DFT results

We ran DFT-PBE on a neutral Te monovacancy (6-fold site) in a sheet of Sb2Te3 (45-atom simulation cell, biaxially strained in-plane by -2%) and found that its distance between the outermost atomic planes is 7.806 Å, its average outward relaxation of the first-neighbor shell around the defect is -0.078 Å and its largest displacement of a host atom is 0.205 Å. We ran DFT (LDA) on an atomically thin sheet of Pt4S3Se4Te (Pm, No. 6) (1 monolayer) (remark: doubtful) and found that its IP is 5.03 eV. We ran DFT-PBE on a substitutional Al impurity at the Sn site in a sheet of SnBiSbTe4 (1 in every 4 substituted) (remark: doubtful: the moment doesn't fit the electron count, so bands are partly filled on this k-mesh) and found that its total spin moment per cell is 0.770 μ_B and its max. atomic spin moment m_s is 0.092 μ_B. We ran PET-OMat-S (machine-learned potential) on a (11-20)-oriented Ga2AlB2P5 surface (R3m, No. 160) (7.2-Å-thick slab) and found that its surface energy per unit area is 0.57 J m-2. When a slab cut parallel to the (001) plane of Cu (~11 Å thick, outermost Cu replaced by Ir) is calculated with optB86b-vdW, the work function Φ is 5.87 eV. We ran DFT-HSE06 on Si substituting for P (site 5 of 5) in LiP5 (Pna21) (1 in 20) (remark: doubtful) and found that its calculated width of the largest electronic gap close to E_F is 0.992 eV and its calculated highest occupied to lowest unoccupied eigenvalue gap is 0.992 eV. When the (110) surface of HfTiN2 (P4/mmm) (8.8 Å film) is calculated with PET-MAD-S 1.6 (machine-learned potential), the surface energy per unit area is 1.33 J m-2. We ran DFT-PBE on a (10-10)-oriented AuCuSn2 surface (P-3m1, No. 164) (3.7-Å-thick slab) and found that its surface energy per unit area is 0.51 J m-2.